First-principles data

With revTPSS, we obtain for Fe<sub>2</sub>MnNi (Fm-3m) (at the lattice parameters of Fe<sub>2</sub>MnPt) a density of states N(E) averaged over approximately E<sub>F</sub> ± 0.2 eV of 1.126 states/eV per atom, a Fermi-surface average of v<sub>F</sub> of 2.412 10⁵ m/s, a degree of spin polarisation around E<sub>F</sub> of -60.73 % and a max. atomic spin moment m<sub>s</sub> of 3.037 μ_B.

With GFN1-xTB (tight binding), we obtain for Ti4O5 (I4/m) (-2% biaxial strain in the (100) plane) an atomic volume of 10.7 Å³/atom.